DFT results

formula; symmetry; case; theory; remark; result
Co₄CuFeSc₂C₂; I4/mmm, tetragonal; at 8 GPa; AM05; -; density of states within about 0.2 eV of the Fermi level 0.562 states/eV per atom
PtAgIrNb; Pmmm, orthorhombic; -; r²SCAN; -; "density of states within about 0.2 eV of the Fermi level 0.952 states/eV per atom; mean Fermi velocity 3.177 10⁵ m/s; Drude plasma energy (mean over directions) 4.767 eV; resistivity times mean free path, ρλ (mean over directions) 8.683 10⁻¹⁶ Ω m²"
Ta₃CN₂; Amm2, orthorhombic; -; optB86b-vdW; -; density of states within about 0.2 eV of the Fermi level 0.226 states/eV per atom
Al₂Pd; Fm-3m, cubic; +1.2% biaxial strain in the (001) plane; PBEsol; -; "density of states within about 0.2 eV of the Fermi level 0.387 states/eV per atom; mean Fermi velocity 10.51 10⁵ m/s; energy relative to the unstrained cell 2.266 meV/atom; mean in-plane stress, positive in tension 1.759 GPa"
CuCaAs; P6₃/mmc, hexagonal; -; LDA; doubtful: the average over energy may be far from the value at the Fermi level itself, and can even change the other way; density of states within about 0.2 eV of the Fermi level 0.176 states/eV per atom
Hf4AlPC2; P-6m2; -; PBEsol; -; "density of states within about 0.2 eV of the Fermi level 0.405 states/eV per atom; shear modulus (Hill average) 112.7 GPa; Young's modulus (Hill average) 273.7 GPa; elastic constant C11 296.3 GPa; elastic constant C12 80.30 GPa; elastic constant C13 99.38 GPa"
Si₇C; Amm2, orthorhombic; -; vdW-DF-cx; -; density of states within about 0.2 eV of the Fermi level 0.097 states/eV per atom
Zn₃Hf; P6₃/mmc, hexagonal; -; PBEsol; -; density of states within about 0.2 eV of the Fermi level 0.407 states/eV per atom
Pt₂As; Immm, orthorhombic; on the lattice of Ni2As; LDA; -; "density of states within about 0.2 eV of the Fermi level 0.331 states/eV per atom; mean Fermi velocity 8.255 10⁵ m/s"
Al₂RuW; I4/mmm, tetragonal; -; LDA (VWN); -; "density of states within about 0.2 eV of the Fermi level 0.729 states/eV per atom; mean Fermi velocity 5.142 10⁵ m/s"
TiIrRhAl; I-4m2; -; r2SCAN+SOC; -; "density of states within about 0.2 eV of the Fermi level 0.258 states/eV per atom; mean Fermi velocity 6.369 10⁵ m/s"
MoWSnTe₆; Cm, monoclinic; -; optB88-vdW; -; density of states within about 0.2 eV of the Fermi level 0.382 states/eV per atom
Al₃AuRu₂; P4/mmm, tetragonal; -; WC; -; density of states within about 0.2 eV of the Fermi level 0.237 states/eV per atom
TiRuSi; P-62m; on the lattice of TiCoSi; HSE06; -; density of states within about 0.2 eV of the Fermi level 0.344 states/eV per atom
RuCeAsO; P4/nmm, tetragonal; -; HSE06; -; "density of states within about 0.2 eV of the Fermi level 0.155 states/eV per atom; spin polarisation near the Fermi level -2.07 %; largest spin moment on one atom 0.900 μB"
Sn₃NiSr; I4mm, tetragonal; -; PBEsol; -; "density of states within about 0.2 eV of the Fermi level 0.339 states/eV per atom; Drude plasma energy (mean over directions) 4.293 eV; Drude plasma energy (in the basal plane) 4.538 eV; Drude plasma energy (along c) 3.756 eV; resistivity times mean free path, ρλ (mean over directions) 19.14 10⁻¹⁶ Ω m²; resistivity times mean free path, ρλ (in the basal plane) 17.57 10⁻¹⁶ Ω m²"
3R-TaS2; R3m; +1% biaxial strain in the (0001) plane; r2SCAN+rVV10; -; "density of states within about 0.2 eV of the Fermi level 0.774 states/eV per atom; mean Fermi velocity 2.594 10⁵ m/s; energy relative to the unstrained cell 3.203 meV/atom; mean in-plane stress, positive in tension 2.710 GPa"
InZnNbHf; P4mm, tetragonal; -; PBEsol; -; "density of states within about 0.2 eV of the Fermi level 0.599 states/eV per atom; mean Fermi velocity 3.855 10⁵ m/s; shear modulus (Hill average) 59.66 GPa; Young's modulus (Hill average) 155.3 GPa; elastic constant C11 210.2 GPa; elastic constant C12 96.51 GPa"
AlGa₃As₂N₂; P3m1, trigonal; -; PBEsol; -; density of states within about 0.2 eV of the Fermi level 0.103 states/eV per atom
ZnAu₂AsS₄; I-42m, tetragonal; -; r²SCAN; -; density of states within about 0.2 eV of the Fermi level 0.362 states/eV per atom
HgZnSi₂Bi₄; I-4, tetragonal; -; PBEsol+D3(BJ); -; density of states within about 0.2 eV of the Fermi level 0.097 states/eV per atom
Zr3NbN4; Pm-3m; on the lattice of Ti3NbN4; GAM; -; density of states within about 0.2 eV of the Fermi level 0.348 states/eV per atom
SnGaMg₆; Amm2, orthorhombic; -; BLYP; -; density of states within about 0.2 eV of the Fermi level 0.381 states/eV per atom
Zr3Al; Pmmn; on the lattice of Zr3Sn; HSE06; -; density of states within about 0.2 eV of the Fermi level 0.581 states/eV per atom